Simulation summary

MACE-MPA-0 (machine-learned potential) predicts that intermetallic Nb₃Mo₃Al₂ (Pmm2) has a shear modulus (Hill average) of 76.72 GPa, a Young's modulus (Hill average) of 201.0 GPa, a Poisson's ratio (Hill average) of 0.310, a longitudinal speed of sound in a polycrystal of 5.964 km/s, a transverse speed of sound in a polycrystal of 3.129 km/s and an elastic Debye temperature of 409.8 K.

EAM (force field) predicts that intermetallic WPtAg (P4/nmm) has a shear modulus (Hill average) of 31.57 GPa, a Young's modulus (Hill average) of 87.19 GPa, an elastic constant C11 of 197.3 GPa, an elastic constant C12 of 71.83 GPa, an elastic constant C13 of 110.4 GPa and an elastic constant C33 of 128.9 GPa.

PET-MAD-S 1.6+D3(BJ) (machine-learned potential) gives BaMgS₂O₈ (R-3) a shear modulus (Hill average) of 39.09 GPa, a Young's modulus (Hill average) of 97.20 GPa, an elastic constant C11 of 131.3 GPa, an elastic constant C12 of 35.42 GPa, an elastic constant C13 of 44.14 GPa and an elastic constant C33 of 74.63 GPa.

SevenNet-l3i5 (machine-learned potential) predicts that ordered TiNiGe₀.₅Si₀.₅ (R3m) has a shear modulus (Hill average) of 53.79 GPa, a Young's modulus (Hill average) of 146.4 GPa, an elastic constant C11 of 250.5 GPa, an elastic constant C12 of 142.0 GPa, an elastic constant C13 of 138.8 GPa and an elastic constant C33 of 242.9 GPa.